First-principles data

3-atom tin cluster on the (111) surface of rhodium, energetically best arrangement flat on the substrate by DFT (PBEsol) -> shortest Sn-Sn distance in the cluster 3.27 Å, shortest interatomic distance to Rh in the surface 2.62 Å, net atomic charge summed over the cluster, Bader method 1.42 e, μ_spin(cluster), Hirshfeld 0.0 μB, adhesion energy relative to the free cluster frozen in its supported geometry (positive = bound) 11.16 eV